Calculated properties

With r2SCAN, we obtain for V6ZnSn (Pmma) (no spin) a formation energy of 0.0 eV/atom.

With r2SCAN+rVV10, we obtain for ZnInSbPo (R3m) a formation energy of -0.2 eV/atom.

With r2SCAN+rVV10, we obtain for TiO(CO3) (P212121) a formation energy of -2.3 eV/atom.

With r2SCAN, we obtain for Ce3EuErN5 (P21/m) a formation energy of -1.7 eV/atom.

With r2SCAN+rVV10, we obtain for Zn2(CO3)S (P2) a formation energy of -1.4 eV/atom.

With r2SCAN, we obtain for Mg3Fe2H14 (P-4) a formation energy of -0.2 eV/atom.

With r2SCAN+rVV10, we obtain for (O2)Al2F8 (Immm) a formation energy of -2.5 eV/atom.

With r2SCAN+rVV10, we obtain for GaC (C2) a formation energy of 0.0 eV/atom.

With r2SCAN+U, we obtain for LiCoBr2F (Ibam) a formation energy of -1.6 eV/atom.

With r2SCAN+U, we obtain for HfTi3O5 (P21) a formation energy of -3.0 eV/atom.

Calculations on NiCoMoS4 (P3m1) with r2SCAN+rVV10 yield a formation energy of -0.6 eV/atom.

With r2SCAN+U, we obtain for CuAlO3 (Fddd) a formation energy of -1.9 eV/atom.